Relaxed structures from a DFT study of a Si vacancy near the interface of Si2N2O on Si(001)

They can include metastable forms and reference structures, such as a clean host or a free molecule. Learned potentials proposed many of the starting structures, and made any amorphous part.

A periodic cell (H8N50O25Si160, charge +1, net moment 1 μB), relaxed in r2SCAN:
243
Lattice="11.5491 0 0 0 11.5491 0 -0.0578 0.2343 28.0609" pbc="T T T"
O 7.351 7.482 0.095
N 11.248 0.258 0.203
N 3.408 3.382 0.445
Si 9.412 3.951 0.671
Si 6.487 11.482 0.677
Si 5.044 3.71 0.943
Si 5.886 7.627 0.85
Si 1.359 7.819 0.881
Si 9.632 0.116 0.997
Si 10.471 7.827 0.976
Si 1.209 0.431 1.06
Si 1.98 4.064 1.196
Si 5.726 1.797 2.104
Si 9.629 5.879 2.055
Si 5.952 9.634 2.094
Si 1.893 9.851 2.055
Si 9.426 2.123 2.184
Si 5.604 5.712 2.175
Si 9.732 9.678 2.246
Si 1.942 6.05 2.358
Si 1.324 2.261 2.771
Si 7.665 5.802 3.427
Si 3.904 9.772 3.377
Si 3.695 1.954 3.504
Si 11.503 5.724 3.542
Si 7.578 1.981 3.564
Si 7.777 9.594 3.561
Si 0.095 9.695 3.583
Si 3.851 5.934 3.679
Si 0.189 3.651 4.666
Si 3.875 0.061 4.872
Si 3.913 3.893 4.869
Si 7.732 3.912 4.857
Si -0.003 7.69 4.914
Si 7.695 7.68 4.897
Si 3.89 7.901 4.899
Si 7.717 11.57 4.87
Si 0.072 11.478 5.055
Si 9.744 3.774 6.086
Si 5.8 0.061 6.243
Si 1.981 3.858 6.196
Si 5.825 3.932 6.236
Si 1.949 7.763 6.244
Si 2.011 0.066 6.303
Si 9.622 0.068 6.257
Si 9.627 7.708 6.263
Si 5.791 7.793 6.285
Si 9.702 5.711 7.531
Si 1.97 2 7.636
Si 5.808 2.006 7.591
Si 9.648 1.982 7.612
Si 1.961 5.788 7.562
Si 5.782 5.829 7.614
Si 1.921 9.657 7.646
Si 5.797 9.717 7.639
Si 9.639 9.651 7.625
Si 0.047 5.771 8.934
Si 7.748 5.769 8.925
Si 0.025 1.986 8.969
Si 3.893 2.014 8.977
Si 7.715 1.998 8.97
Si 3.855 5.788 8.97
Si 0.009 9.682 9.001
Si 3.869 9.706 8.999
Si 7.709 9.72 9.004
Si 3.868 0.115 10.346
Si 0.031 7.694 10.283
Si 3.851 7.728 10.292
Si 7.727 7.721 10.267
Si 0.016 11.633 10.345
Si 7.71 0.108 10.37
Si 0.029 3.884 10.373
Si 3.851 3.892 10.397
Si 7.709 3.886 10.376
Si 5.78 7.698 11.634
Si 9.649 7.713 11.61
Si 5.769 0.114 11.738
Si 1.944 0.152 11.706
Si 9.647 3.882 11.741
Si 1.945 7.742 11.662
Si 9.648 11.645 11.71
Si 1.925 3.887 11.794
Si 5.776 3.87 11.759
Si 5.738 9.649 12.935
Si 9.654 9.642 12.925
Si 1.929 9.725 12.93
Si 9.603 5.847 13.039
Si 5.783 5.807 13.079
Si 1.946 5.861 13.094
Si 1.914 1.987 13.245
Si 5.752 1.997 13.227
Si 9.682 1.973 13.162
Si 7.694 9.528 14.184
Si 3.808 9.679 14.302
Si 0.024 9.816 14.265
Si 11.517 5.987 14.375
Si 7.756 1.929 14.513
Si 3.88 5.797 14.483
Si 7.703 5.766 14.452
Si -0.01 2.035 14.679
Si 3.817 1.978 14.686
Si 7.674 11.354 15.576
Si 7.613 7.738 15.718
Si 3.793 7.796 15.701
Si -0.009 7.992 15.659
Si 0.013 4.187 15.839
Si 7.832 3.88 15.895
Si 3.818 11.426 15.881
Si 11.451 11.488 15.928
Si 3.823 4 16.067
Si 9.565 8.215 16.903
Si 5.861 10.682 16.884
Si 1.867 7.866 17.074
Si 5.662 8.165 17.051
Si 5.903 3.665 17.222
Si 1.841 11.104 17.243
Si 9.373 11.113 17.162
Si 9.746 4.414 17.314
Si 1.807 4.646 17.32
O 9.286 0.997 18.002
N 1.696 6.306 18.024
N 1.917 9.446 17.971
N 9.102 9.584 18.044
N 6.083 2.188 18.256
H 10.085 3.339 18.27
O 5.322 7.259 18.42
O 1.5 3.51 18.484
Si 9.77 6.579 18.462
N 1.943 0.666 18.583
N 6.303 4.686 18.624
Si 6.154 0.49 18.718
N 8.259 7.153 19.086
Si 1.727 2.208 19.413
Si 5.5 5.974 19.422
Si 8.848 1.451 19.487
Si 6.637 3.255 19.505
Si 8.294 8.849 19.476
N 11.018 7.045 19.643
N 4.853 11.208 19.593
Si 3.314 0.346 19.705
Si 1.114 6.557 19.68
Si 1.652 9.458 19.676
N 7.49 0.476 19.875
H 7.912 6.671 19.91
O 6.81 9.386 19.932
N 3.368 2.053 19.967
N 8.24 3.012 19.962
N 4.106 5.136 20.005
O 0.071 9.657 20.007
N 2.1 7.915 20.338
O 10.118 1.161 20.45
N 2.502 10.641 20.601
Si 4.113 3.411 20.671
Si 10.841 8.408 20.714
Si 5.503 10.012 20.748
O 5.705 3.108 20.848
N 1.334 5.309 20.778
O 6.267 6.477 20.829
N 0.803 2.485 20.937
N 9.222 8.794 20.941
Si 2.992 5.472 21.247
N 4.717 8.59 21.431
Si 7.471 0.345 21.593
Si 10.841 2.063 21.594
Si 8.427 3.27 21.678
O 10.04 3.492 21.787
Si 1.333 3.901 21.785
Si 3.064 8.134 21.81
N 3.051 3.878 21.887
N 6.002 11.147 21.994
H 7.69 4.45 22.109
Si 5.897 7.452 22.105
O -0.029 8.218 22.183
Si 2.4 10.792 22.275
N 8.692 10.985 22.339
N 8.018 1.78 22.49
N 3.028 6.584 22.523
Si 8.671 9.301 22.479
O 3.584 0.211 22.704
N 7.155 8.48 22.746
O 1.052 11.421 22.863
N 2.586 9.274 22.985
Si 5.1 0.33 23.227
N 10.732 1.424 23.226
Si 9.112 0.724 23.408
N 5.139 2.038 23.445
N 0.792 4.271 23.438
H 6.01 2.552 23.463
N 5.354 6.389 23.463
H 6.758 8.842 23.615
Si 11.084 8.092 23.741
Si 0.782 1.08 23.914
O 7.913 6.048 23.865
N 10.511 6.514 23.92
N 9.719 9.142 23.919
N 2.163 2.125 23.992
Si 3.749 5.969 23.993
Si 3.831 2.599 24.351
Si 11.295 5.116 24.41
N 3.466 4.311 24.472
Si 6.492 5.958 24.608
Si 2.186 9.374 24.639
Si 1.855 3.685 24.687
Si 9.188 5.956 24.806
N 0.864 8.236 24.842
N 5.338 11.346 24.828
N 8.482 11.573 24.904
N 9.847 4.363 24.991
H 1.787 10.713 24.963
H 5.136 10.4 25.125
O 6.472 4.453 25.211
Si 9.176 10.045 25.282
N 3.184 6.785 25.411
O 0.532 0.723 25.488
O 3.453 9.299 25.73
O 6.412 7.091 25.786
N 0.629 5.557 25.879
Si 1.488 7 25.869
N 4.037 2.046 26.043
Si 5.343 0.951 26.095
O 8.041 9.198 26.1
N 6.79 1.938 26.162
O 8.91 6.705 26.225
N 9.733 1.751 26.332
O 10.364 10.509 26.311
Si 8.199 0.981 26.363
N 1.583 3.265 26.365
Si 9.701 3.449 26.415
Si 10.926 0.497 26.563
Si 6.796 3.614 26.584
Si 7.681 7.706 26.591
Si 3.54 7.947 26.64
Si 2.866 2.476 27.218
N 8.298 3.925 27.313
Si 0.729 4.446 27.267
N 1.973 7.701 27.38
O 5.388 11.615 27.473
O 5.681 4.188 27.568
H 10.009 8.197 27.626
N 10.717 3.998 27.677
O 4.698 8.017 27.733
N 8.086 0.288 28.012
O 2.282 1.171 28.044

A periodic cell (H8N50O25Si160), relaxed in r2SCAN:
243
Lattice="11.5491 0 0 0 11.5491 0 -0.0578 0.2343 28.0609" pbc="T T T"
N 11.199 0.142 0.146
O 7.34 7.505 0.1
O 2.259 0.998 0.162
N 3.434 3.404 0.506
Si 9.432 3.867 0.748
Si 6.487 11.467 0.687
Si 9.586 0.021 0.95
Si 5.079 3.743 0.949
Si 5.877 7.664 0.859
Si 10.462 7.733 1.04
Si 1.331 7.76 0.979
Si 1.095 0.3 1.102
Si 2.047 4.127 1.314
Si 5.883 1.853 2.083
Si 9.593 5.809 2.147
Si 5.953 9.651 2.119
Si 1.885 9.785 2.064
Si 9.559 1.988 2.205
Si 5.556 5.759 2.164
Si 9.725 9.619 2.245
Si 1.806 6.026 2.565
Si 0.146 1.438 3.041
Si 1.788 2.965 3.426
Si 7.598 5.859 3.425
Si 3.907 9.782 3.377
Si 4.001 2.019 3.598
Si 7.701 2.014 3.586
Si 0.084 9.579 3.596
Si 7.782 9.623 3.575
Si 3.851 5.951 3.721
Si 11.273 5.544 3.868
Si 7.842 3.995 4.837
Si 3.928 0.069 4.879
Si 7.761 0.055 4.884
Si 4.218 3.95 4.944
Si 7.7 7.727 4.918
Si 11.508 7.661 4.934
Si 3.901 7.931 4.914
Si 0.07 11.514 4.875
Si 2.107 3.788 5.877
Si 9.925 4.182 5.894
Si 9.7 0.14 6.217
Si 1.942 7.771 6.226
Si 1.994 11.584 6.218
Si 5.847 0.08 6.25
Si 6.043 4.006 6.322
Si 5.805 7.843 6.302
Si 9.62 7.839 6.306
Si 9.804 2.188 7.392
Si 1.969 5.719 7.39
Si 2.014 2.019 7.472
Si 5.892 2.038 7.586
Si 9.688 5.859 7.56
Si 1.956 9.687 7.607
Si 9.655 9.792 7.632
Si 5.84 5.899 7.655
Si 5.837 9.758 7.661
Si 0.096 2.06 8.862
Si 3.917 2.054 8.892
Si 7.859 2.092 8.868
Si 0.099 5.802 8.868
Si 3.839 5.781 8.893
Si 7.775 5.862 8.979
Si 0.048 9.726 8.975
Si 3.883 9.726 8.978
Si 7.752 9.779 9.02
Si 0.083 7.727 10.24
Si 3.865 7.733 10.242
Si 0.058 0.154 10.277
Si 3.89 0.16 10.292
Si 7.785 0.203 10.319
Si 0.07 3.923 10.318
Si 3.871 3.911 10.348
Si 7.762 7.8 10.305
Si 7.755 3.927 10.35
Si 5.787 7.726 11.613
Si 9.71 7.745 11.6
Si 1.977 7.775 11.641
Si 9.705 0.143 11.678
Si 1.973 0.201 11.667
Si 5.811 0.18 11.675
Si 5.8 3.895 11.719
Si 9.694 3.912 11.712
Si 1.952 3.918 11.761
Si 5.756 9.701 12.889
Si 9.701 9.684 12.904
Si 1.955 9.769 12.9
Si 9.64 5.873 13.023
Si 9.717 2.007 13.145
Si 5.804 5.831 13.055
Si 1.972 5.89 13.073
Si 1.938 2.021 13.223
Si 5.772 2.031 13.201
Si 7.717 9.559 14.144
Si 3.833 9.722 14.279
Si 0.059 9.848 14.26
Si 7.725 5.786 14.427
Si -0.001 6.007 14.368
Si 7.779 1.954 14.49
Si 3.903 5.82 14.467
Si 3.837 2.002 14.671
Si 0.019 2.059 14.669
Si 7.686 11.375 15.558
Si 3.805 7.825 15.682
Si 7.628 7.766 15.688
Si 0.013 8.016 15.652
Si 0.036 4.207 15.836
Si 7.841 3.901 15.883
Si 3.828 11.451 15.88
Si 11.471 11.512 15.931
Si 3.839 4.022 16.058
Si 9.575 8.237 16.889
Si 5.875 10.699 16.875
Si 5.673 8.175 17.039
Si 1.882 7.88 17.079
Si 5.913 3.677 17.221
Si 9.379 11.131 17.153
Si 9.757 4.431 17.298
Si 1.825 4.655 17.325
Si 1.853 11.119 17.257
O 9.279 1.008 18.005
N 1.715 6.316 18.033
N 1.928 9.458 17.989
N 9.105 9.602 18.04
N 6.081 2.197 18.261
H 10.084 3.361 18.266
Si 9.778 6.593 18.446
O 5.328 7.262 18.41
O 1.52 3.519 18.495
N 1.95 0.674 18.607
N 6.3 4.693 18.633
Si 6.154 0.495 18.72
N 8.262 7.166 19.068
Si 1.735 2.22 19.434
Si 5.496 5.983 19.425
Si 8.844 1.458 19.492
Si 6.632 3.26 19.513
Si 8.296 8.859 19.468
N 11.026 7.043 19.637
N 4.856 11.211 19.604
Si 3.318 0.351 19.729
Si 1.123 6.554 19.689
Si 1.663 9.459 19.695
N 7.486 0.482 19.881
H 7.912 6.679 19.889
O 6.811 9.391 19.948
N 3.371 2.059 19.998
N 8.236 3.018 19.969
N 4.108 5.144 20.029
O 0.082 9.651 20.04
N 2.106 7.914 20.356
O 10.122 1.174 20.45
N 2.514 10.64 20.626
Si 4.115 3.419 20.699
Si 10.845 8.393 20.724
N 1.338 5.313 20.801
O 6.265 6.49 20.83
Si 5.501 10.017 20.767
O 5.708 3.112 20.863
N 9.225 8.788 20.932
N 0.806 2.498 20.957
Si 2.994 5.48 21.273
N 4.709 8.596 21.459
Si 7.464 0.348 21.599
Si 10.839 2.071 21.603
Si 8.421 3.271 21.687
O 10.033 3.497 21.798
Si 1.338 3.906 21.823
Si 3.055 8.136 21.839
N 3.058 3.888 21.919
N 5.993 11.158 22.015
H 7.684 4.449 22.121
Si 5.89 7.447 22.119
O -0.041 8.164 22.196
Si 2.397 10.792 22.302
N 8.691 10.981 22.326
N 8.013 1.779 22.495
Si 8.667 9.294 22.464
N 3.024 6.588 22.553
O 3.581 0.203 22.745
N 7.151 8.476 22.745
O 1.054 11.448 22.863
N 2.558 9.269 23.016
N 10.723 1.426 23.23
Si 5.096 0.329 23.268
Si 9.107 0.716 23.406
N 5.123 2.036 23.509
H 5.99 2.555 23.539
N 0.792 4.266 23.477
N 5.351 6.369 23.477
H 6.777 8.822 23.63
Si 11.066 8.05 23.756
Si 0.777 1.094 23.926
O 7.909 6.048 23.875
N 9.707 9.114 23.894
N 2.151 2.14 24.038
Si 3.743 5.971 24.029
N 10.498 6.478 23.961
Si 3.81 2.592 24.421
N 3.462 4.314 24.528
Si 11.281 5.083 24.458
Si 6.49 5.93 24.623
Si 2.127 9.35 24.67
Si 1.845 3.702 24.764
Si 9.17 5.923 24.836
N 0.836 8.184 24.876
N 5.319 11.333 24.868
N 8.457 11.551 24.885
N 9.831 4.334 25.039
H 1.673 10.674 24.964
O 6.526 4.421 25.22
Si 9.146 10.014 25.249
H 5.111 10.386 25.159
N 3.175 6.797 25.442
O 0.521 0.725 25.491
O 6.389 7.053 25.807
O 3.354 9.31 25.801
N 0.646 5.496 25.918
Si 1.476 6.958 25.919
Si 5.312 0.937 26.143
N 3.998 2.021 26.117
O 8.015 9.16 26.059
N 6.765 1.917 26.189
O 10.36 10.457 26.238
N 9.71 1.715 26.323
O 8.879 6.667 26.252
Si 8.173 0.947 26.355
N 1.59 3.243 26.44
Si 10.896 0.445 26.531
Si 9.696 3.411 26.464
Si 6.804 3.594 26.617
Si 7.658 7.685 26.599
Si 3.501 7.948 26.694
Si 2.847 2.462 27.329
N 8.298 3.86 27.386
Si 0.738 4.405 27.358
O 5.671 4.222 27.546
N 1.958 7.607 27.466
O 5.344 11.606 27.519
N 10.72 3.958 27.72
H 10.018 8.033 27.677
O 4.697 8.076 27.733
N 8.057 11.754 27.966

A periodic cell (H8N50O25Si160, charge +2), relaxed in HSE06:
243
Lattice="11.5491 0 0 0 11.5491 0 -0.0578 0.2343 28.0609" pbc="T T T"
N 8.167 0.196 0.044
O 2.344 1.095 0.126
O 7.333 7.478 0.085
N 11.257 0.342 0.23
N 3.376 3.57 0.398
Si 9.404 4.068 0.66
Si 2.247 4.786 0.673
Si 6.495 11.534 0.709
Si 5.882 7.646 0.851
Si 1.32 7.888 0.863
Si 10.44 7.973 0.937
Si 5.037 3.73 1.029
Si 9.669 0.281 1.081
Si 1.197 0.464 1.121
Si 9.57 6.026 1.971
Si 1.922 9.865 2.033
Si 5.98 9.652 2.097
Si 5.596 1.77 2.16
Si 5.594 5.742 2.211
Si 9.449 2.343 2.314
Si 9.774 9.79 2.281
Si 1.904 6.178 2.42
Si 1.131 1.614 3.284
Si 11.402 5.596 3.404
Si 7.665 5.828 3.436
Si 3.93 9.749 3.379
Si 3.605 1.824 3.62
Si 7.494 2.01 3.556
Si 0.154 9.577 3.593
Si 7.804 9.614 3.564
Si 3.834 5.938 3.71
Si 11.049 3.298 3.959
Si 3.863 3.854 4.838
Si 7.782 0.048 4.86
Si 7.682 3.923 4.863
Si 0.013 7.558 4.858
Si 7.716 7.695 4.902
Si 3.905 7.895 4.93
Si 0.27 11.529 4.867
Si 3.948 11.516 4.969
Si 9.737 3.711 6.04
Si 9.774 11.593 6.146
Si 1.948 7.718 6.238
Si 9.662 7.666 6.241
Si 5.791 3.923 6.257
Si 5.817 7.784 6.298
Si 2.057 11.465 6.345
Si 5.892 11.57 6.273
Si 2.265 3.822 6.503
Si 9.725 5.665 7.488
Si 9.677 1.919 7.56
Si 5.823 1.98 7.591
Si 1.964 5.812 7.636
Si 5.787 5.819 7.625
Si 9.697 9.655 7.551
Si 1.947 1.858 7.668
Si 1.953 9.581 7.697
Si 5.844 9.688 7.67
Si 7.752 1.962 8.947
Si 7.78 5.723 8.907
Si 0.005 1.949 8.99
Si 3.925 1.992 8.994
Si 0.026 5.731 8.961
Si 3.9 5.763 9.025
Si 0.015 9.637 9.003
Si 3.904 9.653 9.018
Si 7.784 9.682 8.978
Si 7.761 7.689 10.248
Si 0.028 7.666 10.295
Si 3.877 7.711 10.335
Si 0.016 11.588 10.35
Si 0.037 3.847 10.389
Si 7.732 3.847 10.363
Si 3.857 3.86 10.422
Si 3.87 11.62 10.352
Si 7.731 11.621 10.35
Si 5.825 7.659 11.636
Si 9.656 7.677 11.623
Si 1.944 0.128 11.709
Si 1.948 7.715 11.67
Si 5.792 11.64 11.726
Si 9.652 11.618 11.715
Si 5.803 3.837 11.761
Si 1.929 3.859 11.812
Si 9.653 3.851 11.752
Si 5.745 9.624 12.927
Si 9.654 9.614 12.926
Si 1.93 9.701 12.934
Si 1.951 5.84 13.104
Si 5.803 5.779 13.082
Si 9.608 5.818 13.05
Si 9.689 1.944 13.17
Si 5.764 1.967 13.226
Si 1.917 1.958 13.254
Si 7.698 9.51 14.184
Si 3.816 9.658 14.295
Si 0.022 9.801 14.268
Si -0.027 5.971 14.384
Si 7.764 1.91 14.52
Si 7.711 5.743 14.461
Si 3.893 5.778 14.478
Si -0.007 2.015 14.688
Si 3.825 1.954 14.684
Si 7.676 11.335 15.579
Si 7.612 7.724 15.718
Si 3.795 7.779 15.698
Si -0.014 7.981 15.665
Si 0.01 4.173 15.846
Si 7.833 3.863 15.902
Si 3.824 11.402 15.877
Si 11.451 11.468 15.935
Si 3.826 3.984 16.059
Si 9.556 8.212 16.912
Si 5.864 10.662 16.889
Si 5.664 8.15 17.047
Si 1.867 7.855 17.073
Si 5.902 3.645 17.225
Si 1.85 11.081 17.241
Si 9.372 11.099 17.168
Si 9.741 4.413 17.319
Si 1.809 4.637 17.316
O 9.28 0.973 18.018
N 1.692 6.301 18.02
N 1.925 9.431 17.973
N 9.098 9.577 18.049
N 6.079 2.172 18.258
H 10.067 3.337 18.276
O 5.333 7.238 18.409
O 1.51 3.486 18.466
Si 9.766 6.583 18.475
N 1.955 0.641 18.583
N 6.299 4.665 18.624
Si 6.151 0.477 18.725
N 8.262 7.16 19.105
Si 1.73 2.188 19.398
Si 5.502 5.96 19.416
Si 8.836 1.433 19.497
Si 6.63 3.235 19.507
Si 8.294 8.854 19.485
N 4.852 11.198 19.598
Si 3.316 0.335 19.71
Si 1.11 6.562 19.67
N 11.017 7.055 19.651
Si 1.656 9.456 19.677
N 7.475 0.471 19.893
H 7.903 6.678 19.923
O 6.811 9.391 19.949
N 3.363 2.041 19.965
N 8.236 2.998 19.959
N 4.108 5.123 19.999
O 0.078 9.662 20.004
N 2.095 7.913 20.343
O 10.098 1.142 20.47
N 2.511 10.629 20.617
Si 4.108 3.406 20.657
Si 10.843 8.425 20.716
O 5.697 3.096 20.848
N 1.338 5.302 20.75
O 6.255 6.472 20.825
Si 5.503 10.019 20.76
N 0.79 2.468 20.908
N 9.227 8.823 20.95
Si 2.987 5.469 21.23
N 4.716 8.595 21.438
Si 7.455 0.356 21.611
Si 10.834 2.053 21.592
Si 8.424 3.265 21.668
Si 1.33 3.884 21.736
O 10.035 3.482 21.781
Si 3.063 8.14 21.807
N 3.044 3.873 21.873
N 5.984 11.159 22.013
H 7.695 4.453 22.093
Si 5.893 7.453 22.094
O -0.037 8.255 22.195
Si 2.397 10.791 22.29
N 8.661 10.996 22.38
N 8.008 1.791 22.499
N 3.028 6.582 22.505
Si 8.66 9.313 22.489
O 3.571 0.21 22.74
N 7.156 8.47 22.747
O 1.05 11.426 22.874
N 2.589 9.269 23.004
N 10.725 1.426 23.231
Si 5.086 0.341 23.251
Si 9.099 0.745 23.425
N 0.76 4.247 23.369
N 5.122 2.046 23.491
H 5.98 2.574 23.456
N 5.349 6.396 23.46
H 6.754 8.825 23.613
Si 11.06 8.122 23.741
Si 0.77 1.083 23.922
O 7.893 6.014 23.887
N 10.471 6.541 23.88
N 9.703 9.171 23.946
N 2.143 2.14 24.004
Si 3.747 5.972 23.965
Si 11.255 5.122 24.292
Si 3.8 2.612 24.369
N 3.432 4.328 24.465
Si 1.819 3.716 24.649
Si 6.473 5.993 24.626
Si 2.168 9.39 24.649
Si 9.178 5.981 24.811
N 0.837 8.263 24.859
N 5.325 11.381 24.86
N 8.49 11.627 24.948
N 9.852 4.393 24.992
H 1.778 10.735 24.952
H 5.159 10.436 25.173
O 6.401 4.524 25.3
Si 9.175 10.092 25.307
N 3.188 6.811 25.378
O 0.526 0.73 25.501
N 0.657 5.549 25.712
Si 1.493 7.001 25.807
O 6.416 7.172 25.756
O 3.374 9.313 25.809
Si 5.349 1.003 26.109
N 4.016 2.084 26.08
O 8.045 9.252 26.138
N 6.798 1.989 26.181
O 8.909 6.752 26.216
N 1.542 3.274 26.343
O 10.356 10.552 26.348
Si 8.213 1.043 26.41
N 9.751 1.803 26.366
Si 9.722 3.493 26.427
Si 10.927 0.533 26.589
Si 6.803 3.653 26.622
Si 7.68 7.752 26.585
Si 3.529 7.928 26.645
Si 0.69 4.528 27.114
Si 2.824 2.536 27.221
N 8.324 3.98 27.31
N 1.974 7.555 27.406
O 5.431 11.664 27.486
H 9.99 8.322 27.585
N 10.744 4.086 27.695
O 5.739 4.16 27.691
O 4.675 7.988 27.746

A periodic cell (H8N50O25Si160, charge +2), relaxed in HSE06:
243
Lattice="11.5491 0 0 0 11.5491 0 -0.0578 0.2343 28.0609" pbc="T T T"
O 7.345 7.489 0.106
N 11.28 0.273 0.194
N 3.463 3.379 0.395
Si 9.467 3.895 0.703
Si 6.518 11.511 0.666
Si 5.068 3.711 0.942
Si 5.883 7.643 0.854
Si 1.427 7.851 0.919
Si 9.674 0.149 0.995
Si 1.276 0.45 0.991
Si 2.045 4.076 1.141
Si 10.525 7.826 1.121
Si 5.733 1.799 2.1
Si 9.522 5.827 2.099
Si 5.956 9.66 2.083
Si 1.895 9.908 2.069
Si 5.589 5.72 2.183
Si 9.495 2.109 2.317
Si 2.05 6.039 2.337
Si 9.727 9.724 2.264
Si 1.5 2.27 2.578
Si 11.483 6.121 3.317
Si 3.908 9.799 3.375
Si 3.731 1.925 3.486
Si 7.603 5.793 3.491
Si 7.545 1.953 3.569
Si 7.762 9.609 3.57
Si 0.078 9.877 3.596
Si 3.88 5.96 3.735
Si 11.154 2.356 4.038
Si 3.929 3.878 4.84
Si 3.826 0.064 4.896
Si 7.722 3.873 4.867
Si 7.688 7.697 4.913
Si -0.011 7.88 4.912
Si 3.902 7.942 4.915
Si 7.688 11.563 4.91
Si 11.48 0.194 5.031
Si 9.808 3.679 5.986
Si 1.952 7.812 6.236
Si 1.917 0.055 6.277
Si 5.83 3.915 6.28
Si 9.622 7.694 6.268
Si 5.79 7.806 6.308
Si 9.567 11.521 6.338
Si 5.758 11.597 6.257
Si 2.265 3.877 6.461
Si 9.746 5.657 7.463
Si 9.63 1.944 7.599
Si 5.793 1.984 7.612
Si 5.786 5.83 7.62
Si 1.944 5.867 7.597
Si 1.923 1.938 7.673
Si 9.592 9.604 7.681
Si 1.898 9.694 7.655
Si 5.778 9.718 7.67
Si 7.777 5.737 8.898
Si 3.893 2.015 9.004
Si 7.71 1.993 8.98
Si 11.529 1.974 8.999
Si 0.027 5.75 8.953
Si 3.879 5.784 9
Si -0.013 9.659 9.017
Si 3.839 9.7 9.007
Si 7.681 9.686 9.045
Si 0.015 7.682 10.296
Si 3.836 7.737 10.312
Si 7.714 7.685 10.276
Si 3.846 0.099 10.363
Si 7.704 0.095 10.379
Si 0.016 3.871 10.393
Si 3.829 3.89 10.418
Si 7.701 3.879 10.379
Si -0.003 11.611 10.359
Si 5.774 7.665 11.642
Si 9.636 7.696 11.62
Si 1.925 0.143 11.719
Si 5.762 0.114 11.743
Si 1.929 7.72 11.674
Si 9.634 11.635 11.726
Si 1.908 3.876 11.816
Si 5.769 3.864 11.767
Si 9.632 3.873 11.756
Si 5.728 9.636 12.93
Si 9.644 9.627 12.932
Si 1.919 9.711 12.933
Si 5.764 5.795 13.096
Si 9.59 5.838 13.053
Si 1.934 5.85 13.113
Si 5.741 1.99 13.235
Si 9.673 1.964 13.174
Si 1.901 1.973 13.259
Si 7.685 9.518 14.184
Si 3.801 9.665 14.301
Si 0.016 9.806 14.27
Si 11.505 5.978 14.388
Si 7.746 1.925 14.52
Si 3.868 5.783 14.497
Si 7.689 5.761 14.458
Si -0.021 2.026 14.691
Si 3.807 1.966 14.693
Si 7.664 11.345 15.576
Si 7.603 7.736 15.721
Si 3.785 7.788 15.708
Si -0.017 7.986 15.666
Si 0.004 4.179 15.849
Si 7.82 3.879 15.898
Si 3.811 11.411 15.882
Si 11.445 11.476 15.934
Si 3.813 3.987 16.073
Si 9.555 8.217 16.907
Si 5.855 10.671 16.888
Si 1.859 7.858 17.082
Si 5.657 8.158 17.054
Si 5.897 3.654 17.23
Si 9.367 11.107 17.162
Si 9.732 4.42 17.311
Si 1.802 4.638 17.326
Si 1.839 11.091 17.252
O 9.284 0.986 18.003
N 1.691 6.299 18.025
N 1.913 9.436 17.975
N 9.102 9.582 18.041
N 6.085 2.181 18.257
H 10.052 3.341 18.266
O 5.328 7.243 18.413
O 1.5 3.494 18.481
Si 9.77 6.582 18.466
N 1.951 0.655 18.589
N 6.298 4.673 18.625
Si 6.157 0.486 18.722
N 8.262 7.157 19.088
Si 1.732 2.2 19.418
Si 5.5 5.964 19.422
Si 8.847 1.447 19.485
Si 6.636 3.245 19.508
Si 8.3 8.85 19.475
N 11.021 7.042 19.642
N 4.859 11.204 19.593
Si 3.32 0.339 19.706
Si 1.116 6.553 19.681
Si 1.658 9.45 19.681
N 7.492 0.474 19.875
H 7.903 6.677 19.907
O 6.816 9.39 19.923
N 3.368 2.046 19.97
N 8.241 3.007 19.961
N 4.106 5.127 20.005
O 0.082 9.649 20.019
N 2.105 7.906 20.339
O 10.118 1.161 20.447
N 2.52 10.627 20.604
Si 4.112 3.409 20.665
Si 10.846 8.403 20.716
Si 5.514 10.012 20.745
O 5.703 3.105 20.846
N 1.34 5.309 20.782
O 6.262 6.47 20.829
N 0.804 2.485 20.936
N 9.229 8.798 20.94
Si 2.996 5.471 21.247
N 4.726 8.592 21.43
Si 7.483 0.34 21.592
Si 10.842 2.06 21.589
Si 8.433 3.26 21.674
O 10.043 3.486 21.785
Si 1.335 3.9 21.784
Si 3.075 8.133 21.802
N 3.052 3.876 21.885
N 6.014 11.143 21.989
H 7.696 4.436 22.116
Si 5.9 7.451 22.101
O -0.037 8.205 22.189
Si 2.415 10.783 22.277
N 8.695 10.979 22.35
N 8.032 1.771 22.487
N 3.052 6.585 22.518
Si 8.675 9.297 22.479
O 3.599 0.19 22.724
N 7.157 8.482 22.737
O 1.072 11.424 22.855
N 2.59 9.262 22.984
Si 5.118 0.326 23.223
N 10.745 1.418 23.218
Si 9.128 0.721 23.405
N 5.159 2.034 23.428
H 6.025 2.55 23.404
N 0.795 4.275 23.444
N 5.367 6.4 23.476
H 6.742 8.871 23.583
Si 11.087 8.094 23.746
Si 0.798 1.082 23.899
O 7.932 6.066 23.883
N 9.721 9.141 23.926
N 2.18 2.129 23.981
Si 3.76 5.977 23.992
N 10.52 6.519 23.95
Si 3.852 2.607 24.32
Si 11.305 5.121 24.425
N 3.48 4.318 24.455
Si 6.511 5.989 24.622
Si 2.192 9.371 24.635
Si 1.875 3.686 24.667
Si 9.198 5.966 24.833
N 0.867 8.242 24.848
N 5.377 11.357 24.824
N 8.515 11.584 24.918
N 9.862 4.378 25.028
H 1.795 10.712 24.952
H 5.155 10.421 25.135
O 6.523 4.499 25.262
Si 9.197 10.052 25.289
N 3.181 6.787 25.421
O 0.551 0.717 25.471
O 3.453 9.299 25.737
O 6.422 7.141 25.781
N 0.634 5.57 25.893
Si 1.487 7.012 25.875
N 4.083 2.073 26.007
Si 5.389 0.981 26.067
O 8.085 9.214 26.144
N 6.834 1.965 26.154
N 9.774 1.759 26.332
N 1.61 3.277 26.347
O 8.906 6.712 26.253
O 10.388 10.507 26.32
Si 8.238 1.004 26.366
Si 9.745 3.451 26.441
Si 10.952 0.494 26.55
Si 6.849 3.629 26.606
Si 7.686 7.728 26.602
Si 3.541 7.949 26.642
Si 2.907 2.48 27.172
Si 0.764 4.454 27.25
N 8.35 3.887 27.371
N 1.967 7.712 27.399
O 5.437 11.656 27.457
O 5.769 4.219 27.616
N 10.766 3.989 27.71
O 4.685 8.005 27.75
H 10.102 7.875 27.76
O 2.336 1.141 27.945
N 8.123 0.35 28.036
